First-principles data

Formula, Case, Theory, Remark, Result
normal Ge-Ge bond close to the Ge(001)/GeO2 interface in model 2, "0.0 Å into the Ge from interface 1, total charge 0, reaction: Ge-Ge + HF → Ge-F + H-Ge", r²SCAN, one path at one site in one model; may include a change elsewhere in the stack; not checked against measurements, initial-state energy relative to the isolated neutral site and gas-phase HF -0.33 eV; saddle-point energy relative to the neutral site and HF at infinite separation 1.49 eV
O vacancy defect near the interface of an amorphous SiO2 film with a β-Ga2O3(-201) substrate, "5.1 Å into the amorphous SiO2 from interface 1, total charge 0, reaction: Si-Si + HF → Si-F + H-Si", RPBE, one path at one site in one model; an end point may not be fully relaxed; not checked against measurements, initial-state energy relative to the isolated neutral site and gas-phase HF 0.68 eV; saddle-point energy relative to the neutral site and HF at infinite separation 1.75 eV; energy of the reaction-path end point relative to the neutral site and HF at infinite separation -0.82 eV